Computed values

RbAlS2 in Ama2
functional: LDA
remark: doubtful: it includes the strain energy of another functional's geometry
heat of formation: -1.4 eV atom⁻¹

tetragonal CuFe₂TiZr₂ in I4/mmm
functional: PET-OMat-S (machine-learned potential)
bulk modulus B0: 132 GPa

monoclinic O₆SrV₂ in C2/m, Y on the Sr site (Y_Sr), 1 out of 6
functional: PBEsol
ΔE_sub: -1.2 eV

rhombohedral ordered W₀.₈Mo₀.₂S₂ in R3m
functional: r2SCAN+D3(BJ)-ATM
theoretical largest energy gap near the Fermi level: 0.908 eV
theoretical energy gap between occupied and unoccupied states: 0.908 eV

rhombohedral ordered Sc₀.₅Al₀.₅N in R3m, neutral N vacancy (VN) (next to 3 Al and 1 Sc), 32-atom supercell, elemental reference states
functional: PBEsol
defect formation energy: 4.2 eV

monoclinic F₈NiPd₂ in C2/m
functional: r2SCAN
remark: not the ground state
a-axis lattice constant: 8.955 Å
unit-cell edge length b: 6.577 Å
lattice parameter c: 4.509 Å
density ρ: 5.305 g cm⁻³
mean nearest-neighbor separation: 1.947 Å
conventional unit cell angle β: 93.38 degrees

tetragonal SiTiZr(100) surface in P4/nmm, d_slab = 9.4 Å
functional: r2SCAN
work function Φ: 3.8 eV

orthorhombic Al₄Ga₃MgSr₂ in C222, Ba on the Sr site (BaSr), 1 out of 6
functional: r2SCAN
a-axis lattice constant: 6.256 Å
unit-cell edge length b: 6.264 Å
lattice parameter c: 11.32 Å
average bond length at the dopant site (16 nearest neighbors): 3.505 Å
ΔV_atom/V_atom: 1.236 %

cubic C₃Sc₄ in I-43d, W on the Sc site (WSc), 1 out of 16
functional: LDA
theoretical energy gap between occupied and unoccupied states: 0.000 eV

monoclinic Pt₃S₄Se₄V in Pm
functional: r2SCAN+D3(BJ)
magnetization M: 0.1 Bohr magnetons per atom

tetragonal HgS(001) surface in P4₂/mnm, d_slab = 12.5 Å
functional: r2SCAN-L
theoretical bandgap energy: 0.7 eV
measured: bulk HgS (P3121): band gap 2.0 eV (red form)

tetragonal FePTa₄ in P4/mcc, Zn on the Fe site (ZnFe), 1 out of 4
functional: vdW-DF-cx
N(E) within ~0.4 eV of EF: 0.809 states/eV per atom

hexagonal HfMoSi(10-10) surface in P-62m, d_slab = 12.1 Å
functional: PBEsol
work function Φ: 4.1 eV

monoclinic BeP₂ in C2/c, vanadium on the P site (site 1 of 5), 1 out of 16
functional: r2SCAN
cell spin magnetic moment: 4 μB
maximum local spin moment: 2.634 μB

monoclinic InNZr₄ in P2/m, neutral N vacancy (VN), 24-atom supercell, elemental reference states
functional: r2SCAN
defect formation energy: 4.1 eV

rhombohedral C₄Nb₃W in R-3m, Ta on the W site (TaW), 1 out of 4
functional: r2SCAN+SOC
N(E) within ~0.4 eV of EF: 0.357 states/eV per atom